Computed values

With r²SCAN+rVV10, we obtain for AgRhS2 (No. 160) a ρ of 6.37 g/cm³, an energy relative to the most stable decomposition products of 27 meV per atom and an atomization energy per atom of 4.21 eV per atom.

With r2SCAN meta-GGA, we obtain for GdCo2B2 (No. 139) a ρ of 8.21 g/cm³, an energy relative to the most stable decomposition products of -65 meV per atom, an atomization energy per atom of 5.66 eV per atom and a Fermi-level density of states of 0.33 per eV per atom.

With r²SCAN+D4, we obtain for W2O3I2F2 (No. 12) a ρ of 6.73 g/cm³ and a Fermi-level density of states of 0.245 per eV per atom.

With r2SCAN meta-GGA, we obtain for ZrTa2C (No. 65) a ρ of 11.87 g/cm³, an energy relative to the most stable decomposition products of 67 meV per atom, an atomization energy per atom of 7.78 eV per atom and a Fermi-level density of states of 0.55 per eV per atom.

With r²SCAN+rVV10, we obtain for Mg3MoO6 (No. 148) a ρ of 4.11 g/cm³, an energy relative to the most stable decomposition products of 51 meV per atom and an atomization energy per atom of 5.52 eV per atom.

With r²SCAN+rVV10, we obtain for ZnGaPS (No. 160) a ρ of 4.16 g/cm³, an energy relative to the most stable decomposition products of 25 meV per atom and an atomization energy per atom of 3.55 eV per atom.

With r²SCAN+rVV10, we obtain for AgGeSiP3 (No. 8) a ρ of 4.19 g/cm³, an energy relative to the most stable decomposition products of 32 meV per atom and an atomization energy per atom of 3.86 eV per atom.

With r2SCAN meta-GGA, we obtain for Ti5Si2C3 MAX phase a ρ of 4.46 g/cm³, an energy relative to the most stable decomposition products of 13 meV per atom, an atomization energy per atom of 6.46 eV per atom and a Fermi-level density of states of 0.28 per eV per atom.

With r2SCAN meta-GGA, we obtain for Lu2UO6 (P321) a ρ of 8.94 g/cm³, an energy relative to the most stable decomposition products of 64 meV per atom and an atomization energy per atom of 7.09 eV per atom.

Calculations on Dy3CrO6 (No. 148) with r²SCAN+U yield a ρ of 7.88 g/cm³ and an energy relative to the most stable decomposition products of 31 meV per atom.

With r²SCAN+rVV10, we obtain for Ho2SnI2 (No. 164) a ρ of 6.73 g/cm³ and an energy relative to the most stable decomposition products of -11 meV per atom.

Calculations on Co5Rh (No. 8) with DFT (PBEsol) yield a ρ of 9.96 g/cm³, an energy relative to the most stable decomposition products of 35 meV per atom and a Fermi-level density of states of 1.00 per eV per atom.

Calculations on Sr8Ni (No. 225) with r2SCAN meta-GGA yield a ρ of 2.81 g/cm³, an atomization energy per atom of 2.11 eV per atom and a Fermi-level density of states of 0.65 per eV per atom.

Calculations on MgZn2N2 (No. 164) with r2SCAN meta-GGA yield a ρ of 5.60 g/cm³, an energy relative to the most stable decomposition products of 30 meV per atom and an atomization energy per atom of 3.17 eV per atom.

Calculations on Ag2HgSnSeS3 (Cm) with r2SCAN meta-GGA yield a ρ of 5.78 g/cm³, an energy relative to the most stable decomposition products of 6 meV per atom and an atomization energy per atom of 2.91 eV per atom.

With DFT (PBEsol), we obtain for TiVGaN (P63mc) a ρ of 6.33 g/cm³, an energy relative to the most stable decomposition products of 8 meV per atom and a Fermi-level density of states of 0.57 per eV per atom.

With r²SCAN+rVV10, we obtain for CaGaP (No. 62) a ρ of 3.63 g/cm³, an energy relative to the most stable decomposition products of 12 meV per atom, an atomization energy per atom of 3.88 eV per atom and a Fermi-level density of states of 0.05 per eV per atom.

With r²SCAN+U, we obtain for CuTi2O2(PO4)2 (No. 14) a ρ of 3.73 g/cm³ and an energy relative to the most stable decomposition products of -6 meV per atom. In experiments on it, the density is 3.729 g/cm³ (α, powder, calculated from X-ray cell, X-ray diffraction).

Calculations on ErAgW2O8 (No. 12) with HSE06 hybrid DFT yield a ρ of 8.46 g/cm³ and an energy relative to the most stable decomposition products of 6 meV per atom.

Calculations on Fe5B3 (No. 140) with r2SCAN meta-GGA yield a ρ of 7.21 g/cm³, an energy relative to the most stable decomposition products of 11 meV per atom, an atomization energy per atom of 5.47 eV per atom and a Fermi-level density of states of 0.46 per eV per atom.

Calculations on MnIr2 (No. 8) with r2SCAN meta-GGA yield a ρ of 17.36 g/cm³, an energy relative to the most stable decomposition products of 46 meV per atom, an atomization energy per atom of 6.09 eV per atom and a Fermi-level density of states of 0.64 per eV per atom.

With r²SCAN+rVV10, we obtain for defect chalcopyrite CdAl2Te4 a ρ of 4.97 g/cm³, an energy relative to the most stable decomposition products of -26 meV per atom and an atomization energy per atom of 3.25 eV per atom. Measurements on it find a density of 5.1 g/cm³ (defect chalcopyrite, structure uncertain).

Calculations on reidite (ZrSiO4) (I41/a) with r2SCAN meta-GGA yield a ρ of 5.15 g/cm³, an energy relative to the most stable decomposition products of 69 meV per atom and an atomization energy per atom of 6.97 eV per atom. As measured, it has a density of 5.19 g/cm³ (scheelite type).

Calculations on YCoC2 (No. 38) with r2SCAN meta-GGA yield a ρ of 5.98 g/cm³, an energy relative to the most stable decomposition products of 5 meV per atom, an atomization energy per atom of 6.40 eV per atom and a Fermi-level density of states of 0.35 per eV per atom.